First-principles data

At the r2SCAN meta-GGA level, tetragonal (P42/nmc) Hf0.5Zr0.5O2 with Nb on 12.5% of the cation sites and compensating vacancies on 3.12% of the cation sites (stress-free, one quasi-random Zr14Hf13Nb4O64 cell) (remark: not checked against measurements; the tetragonal cell is distorted, and is tetragonal only on average) shows a mean optical dielectric constant of 5.02.
At the RPBE level, an Os self-interstitial in AlOs (Pm-3m, No. 221) (remark: not checked against measurements; uses lower magnetic states in which it wasn't relaxed) shows an effective defect formation energy in the stoichiometric compound at 300 °C of 5.76 eV.